Calculated properties

With GW (G0W0 from PBE), we obtain for ScVAs2Br2 (No. 6) (uniaxial ε_[010] = +1.5%, ε_⊥ = 0) a calculated lowest direct bandgap of 1.110 eV.

With HSE06@PBE, we obtain for Hf3SnO8 (No. 38) ((001) plane strained biaxially by +3.6%) a calculated lowest direct bandgap of 3.971 eV.

With PBEsol, we obtain for GeSi2 (Imma) a calculated lowest direct bandgap of 0.426 eV.

With RPBE, we obtain for YScAlN3 (Imm2) (-3% biaxial strain in the (010) plane) a calculated lowest direct bandgap of 1.319 eV.